## Li5AgAs2 (P-4m2)
DD-r2SCANH with spin-orbit coupling results
calculated E$_{gap}$: 1.74 eV

## LiNbO3-type ZnTiO3 (R3c)
r2SCAN results
shear modulus: 79 GPa
tensile modulus: 208 GPa

## HfMgS$_{2}$ (P6$_{3}$/mmc)
r2SCAN results
formation energy per atom: -1.55 eV per atom

## AlLiYZn (F$\bar{4}$3m)
r2SCAN results
crystallographic density D$_{x}$: 4.25 g cm⁻³
cohesive energy per atom: 2.91 eV per atom
N(E$_{F}$): 0.367 per eV per atom

## O$_{21}$P$_{6}$SiTh$_{2}$ (P2$_{1}$/m)
r2SCAN results
ion-clamped dielectric constant: 2.61
min. optical phonon freq. (Γ point): 39 cm⁻¹
ω$_{max}$(Γ) with LO–TO splitting: 1283 cm⁻¹

## Ga$_{2}$Rh$_{2}$Sr (Fddd)
r2SCAN results
formation energy per atom: -0.77 eV per atom

## HgPd2Se3 (P-3m1)
r2SCAN results
crystallographic density D$_{x}$: 8.50 g cm⁻³
formation energy with respect to competing phases: -23 meV/atom
cohesive energy per atom: 3.08 eV per atom
N(E$_{F}$): 0.14 per eV per atom

## Li$_{2}$MnSn (Fm$\bar{3}$m)
r2SCAN results
crystallographic density D$_{x}$: 4.55 g cm⁻³
cohesive energy per atom: 2.61 eV per atom
N(E$_{F}$): 0.22 per eV per atom

## La$_{4}$NpS$_{5}$ (I4/m)
time-dependent LDA results
main peak position of the TDDFT energy-loss function: 26.9 eV

## N$_{3}$TiZr$_{2}$ (Immm)
r2SCAN results
formation energy per atom: -1.88 eV per atom

## LiSeTl (P4/nmm)
r2SCAN+rVV10 results
electron effective mass m*: 0.26 m₀

## HN$_{2}$P (R3)
r2SCAN+rVV10 results
atomic volume: 10.1 Å³/atom